formula, space group, method, result
GdFe₂Si₂, #139, r2SCAN, interband ε2 (0.5 eV) 31; interband ε2 (0.75 eV) 33; interband ε2 (1 eV) 23; interband ε2 (1.25 eV) 19; interband ε2 (1.5 eV) 18; interband ε2 (2 eV) 16
Hf₂Zn₃Ga₃, #47, r2SCAN, interband ε2 (3 eV) 23; interband ε2 (5 eV) 11